Computed values

When positive charge carriers (holes) in CdI2-type tin diselenide is calculated with PBEsol on HSE06 bands with spin–orbit coupling (remark: Along at least one direction, the mobility isn't converged), the conductivity mass at 300 K (a) is 0.96 m_e and the conductivity mass at 300 K (c) is 0.70 m_e.
We ran PBEsol on HSE06 bands on positive charge carriers (holes) in tetragonal rutile tin dioxide and found that its conductivity mass at 300 K (a) is 1.4 m_e and its conductivity mass at 300 K (c) is 1.9 m_e.
When conduction-band electrons in chalcopyrite silver gallium sulfide (space group #122) is calculated with PBEsol on HSE06 bands, the conductivity mass at 300 K (a) is 0.21 m_e and the conductivity mass at 300 K (c) is 0.19 m_e.
When holes in A-type Y2O3 (space group P-3m1) is calculated with PBEsol on HSE06 bands, the conductivity mass at 300 K (a) is 1.6 m_e and the conductivity mass at 300 K (c) is 0.73 m_e.
We ran PBEsol on HSE06 bands with spin–orbit coupling on electrons in wurtzite InP (space group P63mc) and found that its conductivity mass at 300 K (a) is 0.11 m_e and its conductivity mass at 300 K (c) is 0.090 m_e.
When positive charge carriers (holes) in ferroelectric orthorhombic zirconia is calculated with PBEsol on HSE06 bands with spin–orbit coupling, the conductivity mass at 300 K (a) is 1.1 m_e, the conductivity mass at 300 K (b) is 6.8 m_e and the conductivity mass at 300 K (c) is 2.4 m_e.
We ran PBEsol on HSE06 bands on conduction-band electrons in ordered Ga₀.₅Al₀.₅N (space group #26) and found that its conductivity mass at 300 K (a) is 0.26 m_e, its conductivity mass at 300 K (b) is 0.29 m_e and its conductivity mass at 300 K (c) is 0.26 m_e.
When positive charge carriers (holes) in wurtzite-derived beryllium silicon nitride is calculated with PBEsol on HSE06 bands (remark: Along at least one direction, the mobility isn't converged), the conductivity mass at 300 K (a) is 2.6 m_e, the conductivity mass at 300 K (b) is 2.1 m_e and the conductivity mass at 300 K (c) is 0.95 m_e.
When positive charge carriers (holes) in wurtzite cadmium selenide is calculated with PBEsol on HSE06 bands with spin–orbit coupling, the conductivity mass at 300 K (a) is 0.89 m_e and the conductivity mass at 300 K (c) is 1.1 m_e.
We ran PBEsol on HSE06 bands on conduction-band electrons in 3R-silver aluminate and found that its conductivity mass at 300 K (a) is 1.1 m_e and its conductivity mass at 300 K (c) is 0.27 m_e.
When electrons in wurtzite CdTe (space group P63mc) is calculated with PBEsol on HSE06 bands with spin–orbit coupling, the conductivity mass at 300 K (a) is 0.11 m_e and the conductivity mass at 300 K (c) is 0.099 m_e.
When conduction-band electrons in α-germanium monosulfide is calculated with PBEsol on HSE06 bands with spin–orbit coupling, the conductivity mass at 300 K (a) is 0.45 m_e, the conductivity mass at 300 K (b) is 0.58 m_e and the conductivity mass at 300 K (c) is 0.40 m_e.